Simulation summary

SiO2 on Si(110), Si atom (bonded to 3 Si at 2.35 to 2.37 Å; 0.0 Å from the defect's centre; 0.6 Å into the Si from the interface) at a Si dangling bond (backed by three Si, a centre of the Pb family) (charge -1; 0.6 Å into the Si from the interface) in a stack / PBEsol ΔSCF on HSE06 geometries (remark: atoms' shifts narrowly missed their lab check; one small model of the interface; the frozen core made Si's shifts 12% too large in test molecules) / core-level Si 2p binding-energy shift (relative to the mean line inside the Si without the defect) -1.33 eV / initial-state part of the Si 2p shift (relative to the mean line inside the Si without the defect) -1.38 eV / final-state (screening) part of the Si 2p shift (relative to the mean line inside the Si without the defect) 0.05 eV
diamond cubic Si, pair made of a germanium substitutional and a gallium substitutional (GeSi–GaSi), charge -1, atom: Si with 3 Si at 2.34 to 2.35 Å and 1 Ga at 2.38 Å, 2.4 Å from the defect / HSE06 ΔSCF on r²SCAN geometries (remark: such values missed their lab check; one k-point can split like atoms by about 0.3 eV; the frozen core may make Si's shifts 10 to 20% too large) / core-level Si 2p binding-energy shift (relative to the perfect crystal) -0.74 eV